{"formula": "O vacancy near the interface of HfO2/SiO2 on Si(001) (model 2)", "case": "1.6 Å into the amorphous SiO2 from interface 3, the second interface of SiO2 with HfO2, at a site bonded to 1 Hf + 2 Si", "xc": "r2SCAN meta-GGA", "remark": "one site in one model; one charge is only metastable; the same calculation in HSE06 missed its lab check", "(+1/0) charge transition level above the Si VBM [eV]": -1.96}
{"formula": "a regular Si-Si bond with added O near the interface of SiO2 on Si(001)", "case": "0.2 Å into the amorphous SiO2 from interface 2", "xc": "r2SCAN meta-GGA", "remark": "one site in one model; one charge is only metastable; the same calculation in HSE06 missed its lab check", "(0/-2) charge transition level above the Si VBM [eV]": 2.38}